crystal, space group, case, method, result
Hg2Cd2ZnTe5, I-4m2, -, r2SCAN+rVV10, mean atomic volume 33.3 A^3/atom
Sr7Cu44As23, Fm-3m, (111) face, RPBE, RPBE ΔE_ads(*H) 0.31 eV; RPBE ΔE_ads(*O) 0.26 eV; RPBE adsorption energy difference E_ads(H) − E_ads(O) 0.05 eV